Crystal, Space group, Method, Remark, Magnetization M [μ_B/atom]
orthorhombic manganese boride Mn3B, Cmcm, r2SCAN, -, 0.00
Ta4CoSe2, I4/mmm, r²SCAN+rVV10, -, 0.34
2H-copper aluminum oxide, -, PBEsol, -, 0.00
La2Pt5B2, P4/mmm, LDA, -, 0.00
TlIn(BO3)2, R32, r2SCAN, -, 0.00
rhombohedral intermetallic Ti4Fe3Co, R-3m, r2SCAN, -, 0.14
orthorhombic barium scandium iridium oxide Ba2ScIrO3, Cmcm, r2SCAN, -, 0.00
hexagonal RbB4N4, P-6m2, r2SCAN, -, 0.00
HfGa2-type TiAl2, -, r2SCAN, -, 0.00
rhombohedral manganese titanium telluride MnTi3Te6, R-3, r2SCAN, -, 0.29
CuNiW4O11Te2, I-4m2, r2SCAN, the magnetic order is undecided, 0.01
tetragonal nickel arsenide Ni2As, P4/nmm, r2SCAN, -, 0.00
triclinic Rb8WMo8Sb6TeO48, P1, HSEsol, -, 0.00
orthorhombic lanthanum gold titanium oxide La2Au2Ti3O10, Cmce, HSE06, -, 0.00
rhombohedral Si2O4Se, R-3m, r2SCAN, -, 0.00
monoclinic InSb3Se6, P21/m, r²SCAN+rVV10, -, 0.00